Calculated properties

- short-circuited SrVO3(001)/Hf0.5Zr0.5O2(001)/SrVO3(001) capacitor with a polar Pca2_1 film and SrO-terminated electrodes, 8 cation planes thick, ordered alloy, cubic perovskite SrVO3 strained to fit the film, abrupt single-domain model, polarization counted from cubic fluorite: PBEsol in Quantum ESPRESSO on r2SCAN+rVV10 geometries (remark: the same calculation in HSE06 missed its lab check; the electrode is strained by up to 6.8%; sensitive to spin) φ_Bn at the interface where P points from the electrode into the film 1.29 eV, conduction-band offset from the electrode Fermi level (P toward the interface) 2.02 eV, hole Schottky barrier height with polarization pointing away from the interface 2.76 eV, p-type SBH (polarization into the interface) 2.03 eV
- In-Ga-Zn oxide (amorphous, 2:3:1 metal atomic ratio), O atom (bonded to 1 In and 2 Ga at 1.80 to 2.15 Å), defect-free, melt-quenched sample 3: r2SCAN with semicore states (remark: such values missed their lab check; a learned potential made the glass) oxygen-17 quadrupolar coupling C_Q 4.09 MHz
- Ti2AlC [P6_3/mmc, no. 194], Sb(Al) defect: optB86b-vdW on r2SCAN geometries (remark: not checked against measurements) heat of solution of antimony (references: bulk Sb and bulk Al) -0.84 eV
- In2O3 in the amorphous state, O atom (bonded to 4 In; 3.44 Å from the defect) at interstitial H (charge -1; as a hydroxyl; nearest metals In at 2.6 Å, In at 2.7 Å, In at 2.8 Å, In at 2.8 Å and In at 2.9 Å): r2SCAN (remark: not checked against measurements; a learned potential made the glass; metals trap two of the electrons, and in HSE06 such forms are almost never as stable as charge +1; includes a lasting rearrangement of the glass; without the cell's charged background, about 0.2 eV higher per unit of positive charge; with the core hole its sign may differ) initial-state contribution to the O 1s binding energy shift from the average over O atoms in the defect-free film -0.19 eV, change in the atom's initial-state O 1s binding energy on introducing the defect -0.11 eV
- (101)-oriented alpha-cristobalite SiO2 with 4.9 Q3 Si-OH surface sites per nm², band of the symmetric Hf-Cl stretch of Cl bonded to Hf (mixed with the skeletal bend at Hf bonded to three Cl and three O; one mode per cell) at the reacting site after the step Ta-O-H* + HfCl4 → Ta-O-HfCl3* + HCl (earlier: TaCl5 binds at O-H and loses Cl as HCl, then H2O replaces the grafted group's Cl with OH, releasing HCl (four times)), 1.6 nm² per periodic cell: PBEsol (remark: not checked against measurements; the product may have lower forms; less sure, as it couples to atoms that were held; rough, from few k-points) total in-plane IR intensity per cell (both components added) 160 km/mol
- bare, unpassivated (-111) surface of the monoclinic polymorph of HfO2, surface Hf atom (bonded to 6 O, and to O of the adsorbate; 1.4 Å below the adsorbate-free surface's top heavy atom; one of 2 alike) beside the adsorbed product of the step CCTBA → CO* + C11H10Co2O5* (CCTBA dissociates at its Co-C bond), areal coverage of 0.76 per square nanometer: r2SCAN on r2SCAN+rVV10 geometries (remark: the product may have lower forms) Q_Bader of Hf (ground state) 2.65 e, Bader charge of Hf with the core hole (hole charge included) 2.79 e, range of initial-state Hf 4f7/2 core-level shifts among like atoms (max − min) 0.08 eV
- PdCl2(s) [Pnnm], etch reaction PdCl2(s) + H2O(g) → PdCl(OH)(g) + HCl(g): rev-vdW-DF2//r2SCAN+rVV10 (remark: only r2SCAN+rVV10 has a lab check's verdict; another spin state is close in energy) overall reaction energy per removed atom 3.48 eV
- wurtzite ZnO [P63mc], S on O's site next to a vacancy of O, charge +1, spin 1/2, about Cs symmetry, nucleus: Zn with 3 O at 1.91 to 1.94 Å, 3.51 Å from the atom with the most spin: HSE06 (remark: this charge is never the stable one; the isotropic part lacks core polarization) smallest-magnitude principal value of the ⁶⁷Zn hyperfine tensor 11.2 MHz, intermediate-magnitude principal value of the ⁶⁷Zn hyperfine tensor 11.5 MHz, ⁶⁷Zn HFC tensor eigenvalue of greatest magnitude 18.6 MHz
- RhSi (rhodium silicide) [Pnma, no. 62], Co diffusion via vacancies, Rh-substitutional, in a pair with V_Rh, axes chosen so that c > a > b: r2SCAN cobalt Bader net charge in the minimum-energy state -0.04 e, magnetic moment of the cobalt atom in the minimum-energy configuration 1.25 μ_B, relaxation volume Ω_rel of the lowest-energy state -7.6 Å³, closest Co-Si contact in the lowest-energy structure 2.36 Å, closest Co-Rh contact in the lowest-energy structure 2.80 Å
- Si2H6(ads) → SiH3SiH2(ads) + H(ads) on Si-terminated CoSi2(111) at a Cp precoverage of 2.7 nm⁻², slab cell with a surface area of 1.49 nm²: harmonic transition-state theory on r2SCAN+rVV10//rev-vdW-DF2 (remark: the same calculation in rev-vdW-DF2 missed its lab check on clean surfaces' barriers; the layer rearranges into a higher form than its reference, and a lower one may exist; the barrier may be far too high, as the path may not begin at the reactant's lowest pose; the search may have missed a lower arrangement of the layer; DFT didn't follow the whole path) lg(k_rev/s⁻¹) at 300 °C, site-normalised, unit coverages -0.8
- a-In-Ga-O (cation ratio In:Ga = 3:1), O atom (neighbours Ga at 1.81 Å (which has 4 O), In at 2.09 Å (5 O), In at 2.13 Å (6 O)), quenched structure 5, no defects, broadening of 1 eV, energy axis shifted so the ZnO peak matches experiment: r2SCAN with half a core hole (remark: such values missed their lab check; a learned potential made the glass) E_onset (O K-edge, σ = 0.25 Mb) 532.15 eV, intensity-weighted mean energy of the O K-edge absorption (528–548 eV) 538.76 eV, O K-edge XANES peak energy (peak 1 of 2) 535.0 eV, absorption peak position E_peak at the O K edge (peak 2 of 2) 538.0 eV
- gaseous Si(NMe2)(OMe), name: (dimethylamido)(methoxo)silicon: binary-encounter-Bethe (BEB) theory on G0W0 levels//ωB97X-D3(BJ) (remark: this method missed its lab check) total electron-impact ionization cross section at the peak 16.7 Å²
- AlN(0001), with three F for every four top Al atoms, surface Al atom (bonded to F and 3 N; 1.7 Å below the adsorbate-free surface's top heavy atom; one of 3 alike) beside intact adsorbed aniline, coverage 1.00 per nm²: HSE06 ΔSCF on r2SCAN+rVV10 geometries (remark: its lab check passed, but had no case like this; the slab has an unscreened polarization field; the slab's own field lowers the top's lines by roughly 0.55 eV against the substrate's; a bond of the surface opens) Al 2p3/2 binding energy shift relative to the substrate peak -0.33 eV
- shorted metal-ferroelectric-metal structure of Pca2_1 Hf0.5Zr0.5O2(001) with Ti-terminated TiN(111) as top and bottom electrodes, 8 cation planes thick, ordered alloy, rock-salt TiN strained to fit the film, abrupt single-domain model, polarization counted from cubic fluorite, polarized from bottom to top, with one O vacancy between cation planes 2 and 3 from the bottom, on a site that is threefold in the bulk, one per 79 Å², neutral cell, planes counted from the interface that the polarization points away from: r2SCAN+rVV10 (remark: not checked against measurements; the film became distorted at an interface) local cation–anion polar displacement normal to the interface at cation plane 2 0.24 Å, local cation–anion polar displacement normal to the interface at cation plane 3 0.26 Å, local cation–anion polar displacement normal to the interface at cation plane 4 0.26 Å, local cation–anion polar displacement normal to the interface at cation plane 5 0.26 Å, local cation–anion polar displacement normal to the interface at cation plane 6 0.26 Å, local cation–anion polar displacement normal to the interface at cation plane 7 0.17 Å
- amorphous Ga-Zn oxide (Ga:Zn = 1:1), Zn atom (bonded to 5 O; 2.95 Å from the defect) at interstitial H (charge -1; as a hydroxyl; nearest metals Zn at 2.3 Å, Zn at 2.4 Å, Ga at 2.6 Å, Zn at 2.9 Å and Ga at 2.9 Å): r2SCAN (remark: not checked against measurements; a learned potential made the glass; metals trap two of the electrons; includes a lasting rearrangement of the glass; without the cell's charged background, about 0.2 eV higher per unit of positive charge; with the core hole its sign may differ) initial-state contribution to the Zn 1s binding energy shift from the average over Zn atoms in the defect-free film 0.09 eV, change in the atom's initial-state Zn 1s binding energy on introducing the defect 0.32 eV
- C_O + H near the interface of amorphous Al2O3 on amorphous In3GaZn2O8, 0.3 angstroms inside the Al2O3 (amorphous) from interface 1: HSE06 (remark: one site in one model; includes a wider rearrangement of the stack; an unsure charge correction; the passivant doesn't stay bonded at the defect; not checked against measurements) H binding energy relative to interstitial H 5.3 Å into a-In3GaZn2O8, positive if bound, E_F at the VBM of a-In3GaZn2O8 -0.36 eV, binding energy (positive if bound) relative to interstitial H 5.3 Å into the amorphous In3GaZn2O8, Fermi level at mid-gap of amorphous In3GaZn2O8 -0.36 eV, binding energy versus interstitial H 5.3 Å into amorphous In3GaZn2O8, positive if bound, n-type limit with E_F at the a-In3GaZn2O8 CBM -0.30 eV
- NO(ads) on Ir(100): rev-vdW-DF2 (remark: this method missed its lab check on binding energies) harmonic ΔG_ads at 200 °C, 10 Pa -1.37 eV, harmonic ΔG_ads at 300 °C, 10 Pa -1.12 eV, harmonic ΔG_ads at 400 °C, 10 Pa -0.87 eV
- bare RuO2(110), ordered monolayer of the sulfonic acid C8H18O3S (R-SO3H → RSO3* + H*, R = octyl, H* on a surface anion): rev-vdW-DF2 (remark: not checked against measurements; r2SCAN+rVV10's magnetism here may be an artefact; a small difference, which magnifies errors; at one density or more, not every molecule is bonded to the surface; at one density or more, protons moved, so the layer isn't quite the equation's product; at one density or more, without spin, though the layer may be magnetic) reaction energy ΔE_r per molecule inserted into the monolayer (from 3.40 to 5.10 molecules/nm², negative if downhill) -1.4 eV
- Ir atom inserted into amorphous ZrO2, in charge state +1, mean value across supercells: r2SCAN (remark: a learned potential made the glass) Ir Bader charge, initial configuration of migration 0.54 e, N↑ − N↓ in the initial state of migration 0.0 μ_B, NN distance of Ir (initial state, IS, of the migration path) 1.99 Å, network deformation energy of the glass in the initial configuration of the diffusion hop 2.39 eV
- In-Ga-Zn oxide (amorphous, 3:2:1 metal atomic ratio), O atom (bonded to 1 In and 2 Ga; 3.47 Å from the defect) at an O vacancy (charge +2; the missing O was bonded to 1 In and 2 Ga; nearest metals In at 2.2 Å, Ga at 2.4 Å, Ga at 3.2 Å, In at 3.7 Å and Ga at 3.8 Å): HSE06 on r2SCAN geometries (remark: such values missed their lab check; a learned potential made the glass) oxygen-17 quadrupolar coupling C_Q 5.54 MHz
- near-interfacial oxygen vacancy in the HfO2/GaN(0001) system, interface 1, GaN (0001) (Ga face)/amorphous HfO2, d = 3.3 Å into the HfO2, site bonded to 4 Hf atoms: TASK (remark: one site in one model; shallow levels aren't counted; the defect moves or rebonds away from this site; a lower structure may be missing) charge state stable throughout the band gap of GaN 2 e
- (001) surface of SnF4, reaction SnI* + F* + HI(g) → SnI2* + HF(g) at a top Sn atom (originally bonded to 6 F), 1.65 nm² slab cell: ωB97M-V//r2SCAN+rVV10 (remark: not checked against measurements; a state may be metastable) reaction energy ΔE for taking up the ligand 0.79 eV
- beta-ZrF4 (-111), reaction ZrH* + 3 F* → Zr vacancy + ZrHF3(g) at a top Zr atom (originally bonded to 6 F), 1.80 nm² slab cell: ωB97M-V//r2SCAN+rVV10 (remark: not checked against measurements) etch product desorption energy 2.55 eV
- hydroxylated hexagonal La2O3(0001), with 10.0 OH per nm², surface O atom (bonded to 5 La; 3.3 Å below the adsorbate-free surface's top heavy atom; one of 2 alike) beside reacted H2S (split into SH (on La) and H (on O)), coverage 0.83 per nm²: PBEsol ΔSCF on r2SCAN+rVV10 geometries (remark: its lab check passed, but had no case like this; one of several forms of this termination; the surface is metastable, as it has a lower form; other products may be lower; a little less sure, as it converged slowly) O 1s core ionization energy (relative to the vacuum level of the surface with no adsorbate, calibrated using one experimental peak) 532.11 eV
- monoclinic zirconium oxide, Y(Zr)–Cl(O) pair, charge +1, spin 1/2, on the O site with 3 Zr at a mean 2.09 Å, about C1 symmetry, nucleus: O with 3 Zr at 2.04 to 2.18 Å, 2.65 Å from the atom with the most spin: DD-PBE0 on HSE06 geometries (remark: this charge is never the stable one) isotropic hyperfine parameter a for ¹⁷O -8.09 MHz, ¹⁷O dipolar hyperfine coupling T (A∥ = a_iso + 2T) -8.81 MHz, ¹⁷O nuclear quadrupole coupling e²Qq/h -0.90 MHz, net unpaired spin inside the atomic Voronoi polyhedron 0.051 electrons
- monoclinic gallia, Li(Ga)–Fe(Ga) pair, charge -1, spin 2, on the Ga site with 4 O at a mean 1.84 Å and the Ga site with 6 O at a mean 2.00 Å, about C1 symmetry, nucleus: O with 3 Ga at 1.88 to 2.09 Å and 1 Fe at 2.01 Å, 2.01 Å from the atom with the most spin: HSE06 local p-channel spin population (PAW-sphere projection) 0.031 electrons
- Ta [Im-3m], N trapped at a vacancy, vacancies in equilibrium, under 1 bar of N2, if no compound forms: RPBE on rescaled r2SCAN geometries (remark: not checked against measurements) common logarithm of the equilibrium N-to-host atom ratio in solid solution at 100 °C -8.6, common logarithm of the equilibrium N-to-host atom ratio in solid solution at 400 °C -6.2, common logarithm of the equilibrium N-to-host atom ratio in solid solution at 800 °C -5.0
- amorphous silicon oxycarbide with 9% C and no H (modelled as Si42C10O64), reaction Si-C + HCl → Si-Cl + H-C of one molecule with one Si-C bond, at the bond with the lowest transition state found: PBE0-D3(BJ) on r2SCAN+rVV10 geometries (remark: barely checked against measurements; the glass is a bond-switching model; probably about 0.2 eV too low, to judge by coupled cluster on molecules) barrier to reaction from the molecule's energetically most favourable state beside the bond 1.50 eV
- wurtzite-type ZnS with cadmium substituted on 16.7% of the cation sites, zero stress, one Zn40Cd8S48 special quasirandom structure (SQS), single-domain: LDA (remark: not checked against measurements) piezoelectric modulus e33 0.25 C m⁻², piezoelectric modulus e31 -0.19 C m⁻², piezoelectric modulus e15 -0.13 C m⁻², piezoelectric stress constant e31,f of a clamped thin film -0.27 C m⁻²
- a-Si3N4 surface model with 4.3 NH2 sites and 4.3 NH sites per nm², etch step (*N)2Si(OH)2 + H2O(g) + H2O(g) → (*N)Si(OH)3 + *NH + H2O(g) (H2O breaking the Si-N back bond, with a second H2O as the proton's relay; once the site has reacted with 1 H2O), Si site, starting coordination 2 O (1.63, 1.66 Å) + 2 N (1.75, 1.79 Å), rupture of the 1.75 Å bond, lateral cell area 1.16 nm²: rev-vdW-DF2//r2SCAN+rVV10 (remark: not checked against measurements; a better way to the gas may need less; its edge-sharing tetrahedra may be unusually reactive; one patch of a glass that a learned potential made; one site of one small amorphous model; the surface is metastable, as it has a lower form) E_des of the gaseous product 0.33 eV
- (100) surface of TiN, bare before 1.4 N per nm² were replaced by O, recoil ejection of O from the surface, outward normal impulse on the oxygen atom, bound to the surface via 5 titanium neighbors and recessed 0.14 Å from the highest atom, recoil energy 8.929 eV, one trajectory in a 0.71 nm² cell at 0 K: r2SCAN molecular dynamics local magnetic moment in the atomic spheres of the O at 5.25 fs 0.00 μ_B, local magnetic moment in the atomic spheres of the O at 10.77 fs 0.00 μ_B, local magnetic moment in the atomic spheres of the O at 15.81 fs 0.00 μ_B, local magnetic moment in the atomic spheres of the O at 22.83 fs 0.00 μ_B, local magnetic moment in the atomic spheres of the O at 31.69 fs 0.79 μ_B, local magnetic moment in the atomic spheres of the O at 41.08 fs 0.96 μ_B
- N-doped antipolar Pbca ZrO2 (3.12% of anion sites) with charge-compensating vacancies on 1.56% of the O sites, epitaxially constrained to the polar phase's -2% biaxially strained (001) plane, in its own most stable orientation, Zr32O61N2 cell: HSE06 on r2SCAN+rVV10 geometries (remark: not checked against measurements) energy relative to the polar orthorhombic Pca2_1 film -32.9 meV per formula unit